DFT results

We ran r²SCAN+rVV10 on a (001)-oriented FeRh2Al8 surface [Immm, no. 71] (5.3 Å thin film) (remark: not the ground state; doubtful: it includes the strain energy of another functional's geometry) and found that its surface formation energy is 2.02 J/m^2. When chalcopyrite silver gallium disulfide is calculated with SevenNet-l3i5+D3(BJ) (machine-learned potential), the bulk modulus B0 is 67 GPa. In experiments on it, the bulk modulus is 67 GPa (chalcopyrite). When the neutral vanadium self-interstitial in VW4O12 [I4/mmm, no. 139] (34-site supercell) is calculated with PBEsol, the electronic density of states near the Fermi level (within about 0.4 eV) is 0.499 states/eV per atom, the degree of spin polarisation around EF is 49.54 %, the total spin magnetic moment of the cell is 7.466 μB and the largest on-site spin moment is 2.058 μB. When Mg-site In (In_Mg) in MgVO3 [Cmcm, no. 63] (1 of 6 replaced) is calculated with r2SCAN, the total spin magnetic moment of the cell is 7 μB and the largest on-site spin moment is 0.938 μB. When a (11-20)-oriented PtNi2Cu3 surface [P3m1, no. 156] (7.8 Å thin film) is calculated with PBEsol, the magnetic moment per atom is 0.17 μB/atom. When Cr substituting for Ti in B2 TiCo [Pm-3m] (1 in 16) is calculated with MACE-MPA-0 (machine-learned potential), the substitution energy is 1.17 eV. When Si-site As (As_Si) (next to 3 Ni and 6 Ta) in TaNiSi [P-62m, no. 189] (x_As = 11.1%) is calculated with HLE17, the electronic density of states near the Fermi level (within about 0.4 eV) is 0.706 states/eV per atom. When CsRb3K2Bi2 [P3m1, no. 156] is calculated with HSE06, the computed widest band gap in the vicinity of the Fermi level is 0.409 eV and the computed E_LUMO − E_HOMO is 0.409 eV.